## low-density a-InGaZnO4 (ρ = 5.53 g/cm³), H atom (neighbours Zn at 1.79 Å (which has 4 O), Zn at 1.82 Å (4 O); nearest O at 2.42 and 2.57 Å) with the most spin in its sphere at interstitial H (charge 0; as H on metal; nearest metals Zn at 1.8 Å, Zn at 1.8 Å, Zn at 3.4 Å, Zn at 3.4 Å and Ga at 3.5 Å)
HSE06 on r²SCAN geometries results
remark: a learned potential made the glass; this form is never the stable one in HSE06
s contribution to the local spin moment in the PAW sphere: 0.265 electrons

## rearranged form of amorphous SiO2 with F, one impact of a neutral 35 eV Ar atom, incident along the normal, aimed at a point 0.1 Å from the middle of the widest gap between the top atoms, on a line that passes 1.84 Å from F 0.5 Å below the top and 1.56 Å from O 1.2 Å below the top, slab at 0 K, depths below the host's highest atom, negative above it
r²SCAN molecular dynamics results
remark: the total energy wasn't well conserved; one trajectory, not a mean; a learned potential made the glass
projectile kinetic energy Ek at time 411.3 fs: 1.55 eV

## hcp Ru (11-20) facet carrying one S adatom per cell, 80 Å² surface cell
PBEsol + Boltzmann transport results
remark: the same calculation in r2SCAN missed its lab check
complement of the specularity parameter, 1 - p (0 for specular scattering): 0.727
resistivity increase due to surface scattering times film thickness, per surface, for thick films, averaged over the direction of current flow: 5.62 μΩ cm nm
thickness-normalized surface resistivity contribution, Δρ·t per surface, thick film, [0001] current direction: 2.94 μΩ cm nm
thickness-normalized surface resistivity contribution, Δρ·t per surface, thick film, [1-100] current direction: 8.31 μΩ cm nm
per-defect diffuse scattering cross section: 8.8 Å²
surface-defect resistivity increase times thickness, referred to the clean surface, per 1 nm⁻² of defects: 0.68 μΩ cm nm

## cubic germanium (space group No. 227), Ge_i at the 90° Shockley partial, Burgers vector 1/6⟨112⟩, line along ⟨110⟩, glide plane (111), core structure: glide set, with the double-period reconstruction, one defect per 16.1 Å of line
HSE06 on r²SCAN geometries results
remark: the same calculation in r2SCAN missed its lab check in Si; an electronic state is unsure
binding energy to the dislocation (positive = attractive) at a Fermi level 0.04 eV above the VBM: 1.47 eV
binding energy to the dislocation (positive = attractive) at a Fermi level 0.61 eV above the VBM: 2.28 eV

## amorphous HfO2 with 6.7 OH per nm², surface Hf atom (bonded to 6 O and H; 3.3 Å below the adsorbate-free surface's top heavy atom) beside intact adsorbed SiHMe3, coverage 0.84 per nm²
r²SCAN+rVV10 results
remark: one small patch, and a learned potential made the glass
smallest bond length d(Hf–O): 1.97 Å
length of the longest hafnium–oxygen bond: 2.24 Å
Hf-H bond distance: 2.23 Å

## bare Cu(111), surface Cu atom (bonded to 9 Cu, and to C of the adsorbate; 0.2 Å above the adsorbate-free surface's top heavy atom; one of 2 alike) beside intact adsorbed MgCp2, coverage 1.14 per nm²
r²SCAN on r²SCAN+rVV10 geometries results
remark: partly dissociated, with a bond stretched by over 18%; at best metastable, as a reacted form is lower
Bader effective charge of copper in the ground state: 0.12 e
final-state Bader charge of Cu, including the core-hole charge: 0.62 e

## pristine Mo(110), reaction Hf(NMe2)4 → Hf(NMe2)3* + NMe2* (Hf(NMe2)4 = tetrakis(dimethylamido)hafnium) at a full inhibitor layer of 3-hexyne (bound by hexyne → C6H9* + ½ H2; 3.3 per nm²), 1.54 nm² cell
r²SCAN+rVV10 results
remark: not checked against measurements; a structure isn't fully relaxed; from a constrained structure, not a true saddle
ETS − E(separated reactants): 2.69 eV
activation energy from the adsorbed state: 3.45 eV
ETS(inhibited) − ETS(uninhibited), each at its best site: 5.89 eV

## amorphous InGaZnO_x (In/Ga/Zn molar ratio 2/3/1), Ga atom (bonded to 5 O at 1.85 to 1.99 Å), defect-free, quenched sample 2
LAK on r²SCAN geometries results
remark: such values missed their lab check; a learned potential made the glass
⁷¹Ga quadrupolar coupling constant C_Q: -6.8 MHz